## NiZr(BO3)2 in R-3, temperature: 300
Boltzmann equation in r2SCAN+U results
remark: without scattering by spins
isotropically averaged lattice contribution to the thermal conductivity at 300 K (DFT+U, r2SCAN functional): 9.00 W/m·K
smallest principal value of the lattice thermal conductivity tensor at 300 K from the Boltzmann transport equation with r²SCAN+U: 8.05 W/m·K
κ_lat anisotropy ratio (max/min) at 300 K from BTE calculations using r2SCAN with a Hubbard U correction: 1.17

## WMo(BO3)2 in R-3, temperature: 300
Boltzmann equation in r2SCAN+U results
remark: without scattering by spins
isotropically averaged lattice contribution to the thermal conductivity at 300 K (DFT+U, r2SCAN functional): 29.7 W/m·K
smallest principal value of the lattice thermal conductivity tensor at 300 K from the Boltzmann transport equation with r²SCAN+U: 25.37 W/m·K
κ_lat anisotropy ratio (max/min) at 300 K from BTE calculations using r2SCAN with a Hubbard U correction: 1.26

## CuPtO2 in Pmna, temperature: 300
Boltzmann equation in r2SCAN+U results
remark: without scattering by spins
isotropically averaged lattice contribution to the thermal conductivity at 300 K (DFT+U, r2SCAN functional): 51.6 W/m·K
smallest principal value of the lattice thermal conductivity tensor at 300 K from the Boltzmann transport equation with r²SCAN+U: 41.61 W/m·K
κ_lat anisotropy ratio (max/min) at 300 K from BTE calculations using r2SCAN with a Hubbard U correction: 1.39

## Mg3NiSi2O8 in R-3m, temperature: 300
Boltzmann equation in r2SCAN+U results
remark: without scattering by spins
isotropically averaged lattice contribution to the thermal conductivity at 300 K (DFT+U, r2SCAN functional): 25.4 W/m·K
smallest principal value of the lattice thermal conductivity tensor at 300 K from the Boltzmann transport equation with r²SCAN+U: 25.34 W/m·K
κ_lat anisotropy ratio (max/min) at 300 K from BTE calculations using r2SCAN with a Hubbard U correction: 1.00

## CuBe2CoO4 in P-3m1, temperature: 300
Boltzmann equation in r2SCAN+U results
isotropically averaged lattice contribution to the thermal conductivity at 300 K (DFT+U, r2SCAN functional): 123.3 W/m·K
smallest principal value of the lattice thermal conductivity tensor at 300 K from the Boltzmann transport equation with r²SCAN+U: 61.76 W/m·K
κ_lat anisotropy ratio (max/min) at 300 K from BTE calculations using r2SCAN with a Hubbard U correction: 2.49
mean relative phonon linewidth at 300 K (BTE, r2SCAN+U): 0.51 %
wave-like tunneling fraction of the lattice thermal conductivity at 300 K from the Boltzmann transport equation with r2SCAN+U: 0.14 %

## MgCo2MnO6 in R3, temperature: 300
Boltzmann equation in r2SCAN+U results
remark: without scattering by spins
isotropically averaged lattice contribution to the thermal conductivity at 300 K (DFT+U, r2SCAN functional): 34.4 W/m·K
smallest principal value of the lattice thermal conductivity tensor at 300 K from the Boltzmann transport equation with r²SCAN+U: 33.76 W/m·K
κ_lat anisotropy ratio (max/min) at 300 K from BTE calculations using r2SCAN with a Hubbard U correction: 1.06

## Mn2HfO6 in P-31m, temperature: 300
Boltzmann equation in r2SCAN+U results
remark: without scattering by spins
isotropically averaged lattice contribution to the thermal conductivity at 300 K (DFT+U, r2SCAN functional): 20.9 W/m·K
smallest principal value of the lattice thermal conductivity tensor at 300 K from the Boltzmann transport equation with r²SCAN+U: 18.71 W/m·K
κ_lat anisotropy ratio (max/min) at 300 K from BTE calculations using r2SCAN with a Hubbard U correction: 1.17

## Mg6Ni3Mn2O12 in C2, temperature: 300
Boltzmann equation in r2SCAN+U results
remark: without scattering by spins
isotropically averaged lattice contribution to the thermal conductivity at 300 K (DFT+U, r2SCAN functional): 9.68 W/m·K
smallest principal value of the lattice thermal conductivity tensor at 300 K from the Boltzmann transport equation with r²SCAN+U: 9.20 W/m·K
κ_lat anisotropy ratio (max/min) at 300 K from BTE calculations using r2SCAN with a Hubbard U correction: 1.09

## Cu2Ta4O11 in C2/c, temperature: 300
Boltzmann equation in r2SCAN+U results
isotropically averaged lattice contribution to the thermal conductivity at 300 K (DFT+U, r2SCAN functional): 2.11 W/m·K
smallest principal value of the lattice thermal conductivity tensor at 300 K from the Boltzmann transport equation with r²SCAN+U: 1.55 W/m·K
κ_lat anisotropy ratio (max/min) at 300 K from BTE calculations using r2SCAN with a Hubbard U correction: 1.89
r2SCAN+U average phonon linewidth-to-frequency ratio at 300 K: 3.6 %
wave-like tunneling fraction of the lattice thermal conductivity at 300 K from the Boltzmann transport equation with r2SCAN+U: 31.61 %

## ZnNiO3 in R-3, temperature: 300
Boltzmann equation in r2SCAN+U results
isotropically averaged lattice contribution to the thermal conductivity at 300 K (DFT+U, r2SCAN functional): 12.9 W/m·K
smallest principal value of the lattice thermal conductivity tensor at 300 K from the Boltzmann transport equation with r²SCAN+U: 9.38 W/m·K
κ_lat anisotropy ratio (max/min) at 300 K from BTE calculations using r2SCAN with a Hubbard U correction: 1.56
mean relative phonon linewidth at 300 K (BTE, r2SCAN+U): 1.20 %
wave-like tunneling fraction of the lattice thermal conductivity at 300 K from the Boltzmann transport equation with r2SCAN+U: 2.00 %

## WMoO4 in Cmmm, temperature: 300
Boltzmann equation in r2SCAN+U results
remark: without scattering by spins
isotropically averaged lattice contribution to the thermal conductivity at 300 K (DFT+U, r2SCAN functional): 40.1 W/m·K
smallest principal value of the lattice thermal conductivity tensor at 300 K from the Boltzmann transport equation with r²SCAN+U: 25.46 W/m·K
κ_lat anisotropy ratio (max/min) at 300 K from BTE calculations using r2SCAN with a Hubbard U correction: 2.64

## Pr2Cu2O5 in Pbam, temperature: 300
Boltzmann equation in r2SCAN+U results
remark: without scattering by spins
isotropically averaged lattice contribution to the thermal conductivity at 300 K (DFT+U, r2SCAN functional): 2.40 W/m·K
smallest principal value of the lattice thermal conductivity tensor at 300 K from the Boltzmann transport equation with r²SCAN+U: 1.98 W/m·K
κ_lat anisotropy ratio (max/min) at 300 K from BTE calculations using r2SCAN with a Hubbard U correction: 1.58

## RhWO4 in Cmmm, temperature: 300
Boltzmann equation in r2SCAN+U results
remark: without scattering by spins
isotropically averaged lattice contribution to the thermal conductivity at 300 K (DFT+U, r2SCAN functional): 42.8 W/m·K
smallest principal value of the lattice thermal conductivity tensor at 300 K from the Boltzmann transport equation with r²SCAN+U: 23.79 W/m·K
κ_lat anisotropy ratio (max/min) at 300 K from BTE calculations using r2SCAN with a Hubbard U correction: 3.14

## Ni(NO3)2 in Pa-3, temperature: 300
Boltzmann equation in r2SCAN+U results
remark: without scattering by spins
isotropically averaged lattice contribution to the thermal conductivity at 300 K (DFT+U, r2SCAN functional): 2.08 W/m·K
smallest principal value of the lattice thermal conductivity tensor at 300 K from the Boltzmann transport equation with r²SCAN+U: 2.08 W/m·K
κ_lat anisotropy ratio (max/min) at 300 K from BTE calculations using r2SCAN with a Hubbard U correction: 1.00

## 3R-copper indium oxide, temperature: 300
Boltzmann equation in r2SCAN+U results
isotropically averaged lattice contribution to the thermal conductivity at 300 K (DFT+U, r2SCAN functional): 30.3 W/m·K
smallest principal value of the lattice thermal conductivity tensor at 300 K from the Boltzmann transport equation with r²SCAN+U: 26.44 W/m·K
κ_lat anisotropy ratio (max/min) at 300 K from BTE calculations using r2SCAN with a Hubbard U correction: 1.44
mean relative phonon linewidth at 300 K (BTE, r2SCAN+U): 1.12 %
wave-like tunneling fraction of the lattice thermal conductivity at 300 K from the Boltzmann transport equation with r2SCAN+U: 0.36 %

## CrGeAsO6 in P4_2nm, temperature: 300
Boltzmann equation in r2SCAN+U results
remark: without scattering by spins
isotropically averaged lattice contribution to the thermal conductivity at 300 K (DFT+U, r2SCAN functional): 35.9 W/m·K
smallest principal value of the lattice thermal conductivity tensor at 300 K from the Boltzmann transport equation with r²SCAN+U: 32.84 W/m·K
κ_lat anisotropy ratio (max/min) at 300 K from BTE calculations using r2SCAN with a Hubbard U correction: 1.28

## BaCu14O8 in F222, temperature: 300
Boltzmann equation in r2SCAN+U results
isotropically averaged lattice contribution to the thermal conductivity at 300 K (DFT+U, r2SCAN functional): 1.07 W/m·K
smallest principal value of the lattice thermal conductivity tensor at 300 K from the Boltzmann transport equation with r²SCAN+U: 0.78 W/m·K
κ_lat anisotropy ratio (max/min) at 300 K from BTE calculations using r2SCAN with a Hubbard U correction: 1.83
mean relative phonon linewidth at 300 K (BTE, r2SCAN+U): 3.44 %
wave-like tunneling fraction of the lattice thermal conductivity at 300 K from the Boltzmann transport equation with r2SCAN+U: 32.02 %

## CuZnVO4 in R-3, temperature: 300
Boltzmann equation in r2SCAN+U results
isotropically averaged lattice contribution to the thermal conductivity at 300 K (DFT+U, r2SCAN functional): 0.88 W/m·K
smallest principal value of the lattice thermal conductivity tensor at 300 K from the Boltzmann transport equation with r²SCAN+U: 0.84 W/m·K
κ_lat anisotropy ratio (max/min) at 300 K from BTE calculations using r2SCAN with a Hubbard U correction: 1.12
mean relative phonon linewidth at 300 K (BTE, r2SCAN+U): 6.08 %
wave-like tunneling fraction of the lattice thermal conductivity at 300 K from the Boltzmann transport equation with r2SCAN+U: 45.08 %

## CrGeRuO6 in P4_2nm, temperature: 300
Boltzmann equation in r2SCAN+U results
remark: without scattering by spins
isotropically averaged lattice contribution to the thermal conductivity at 300 K (DFT+U, r2SCAN functional): 26.6 W/m·K
smallest principal value of the lattice thermal conductivity tensor at 300 K from the Boltzmann transport equation with r²SCAN+U: 25.78 W/m·K
κ_lat anisotropy ratio (max/min) at 300 K from BTE calculations using r2SCAN with a Hubbard U correction: 1.09

## NiSnO3 in R3c, temperature: 300
Boltzmann equation in r2SCAN+U results
remark: without scattering by spins
isotropically averaged lattice contribution to the thermal conductivity at 300 K (DFT+U, r2SCAN functional): 19.6 W/m·K
smallest principal value of the lattice thermal conductivity tensor at 300 K from the Boltzmann transport equation with r²SCAN+U: 18.58 W/m·K
κ_lat anisotropy ratio (max/min) at 300 K from BTE calculations using r2SCAN with a Hubbard U correction: 1.17

## LiIrMo3O8 in P6_3mc, temperature: 300
Boltzmann equation in r2SCAN+U results
isotropically averaged lattice contribution to the thermal conductivity at 300 K (DFT+U, r2SCAN functional): 24.5 W/m·K
smallest principal value of the lattice thermal conductivity tensor at 300 K from the Boltzmann transport equation with r²SCAN+U: 20.03 W/m·K
κ_lat anisotropy ratio (max/min) at 300 K from BTE calculations using r2SCAN with a Hubbard U correction: 1.33
mean relative phonon linewidth at 300 K (BTE, r2SCAN+U): 0.46 %
wave-like tunneling fraction of the lattice thermal conductivity at 300 K from the Boltzmann transport equation with r2SCAN+U: 1.02 %

## LiCo4AlO8 in F-43m, temperature: 300
Boltzmann equation in r2SCAN+U results
isotropically averaged lattice contribution to the thermal conductivity at 300 K (DFT+U, r2SCAN functional): 76.3 W/m·K
smallest principal value of the lattice thermal conductivity tensor at 300 K from the Boltzmann transport equation with r²SCAN+U: 76.32 W/m·K
κ_lat anisotropy ratio (max/min) at 300 K from BTE calculations using r2SCAN with a Hubbard U correction: 1.00
mean relative phonon linewidth at 300 K (BTE, r2SCAN+U): 0.25 %
wave-like tunneling fraction of the lattice thermal conductivity at 300 K from the Boltzmann transport equation with r2SCAN+U: 0.55 %

## HgNiO2 in R-3m, temperature: 300
Boltzmann equation in r2SCAN+U results
remark: without scattering by spins
isotropically averaged lattice contribution to the thermal conductivity at 300 K (DFT+U, r2SCAN functional): 21.4 W/m·K
smallest principal value of the lattice thermal conductivity tensor at 300 K from the Boltzmann transport equation with r²SCAN+U: 17.24 W/m·K
κ_lat anisotropy ratio (max/min) at 300 K from BTE calculations using r2SCAN with a Hubbard U correction: 1.72

## NiFeF4 in Cmmm, temperature: 300
Boltzmann equation in r2SCAN+U results
remark: without scattering by spins
isotropically averaged lattice contribution to the thermal conductivity at 300 K (DFT+U, r2SCAN functional): 9.50 W/m·K
smallest principal value of the lattice thermal conductivity tensor at 300 K from the Boltzmann transport equation with r²SCAN+U: 7.28 W/m·K
κ_lat anisotropy ratio (max/min) at 300 K from BTE calculations using r2SCAN with a Hubbard U correction: 1.82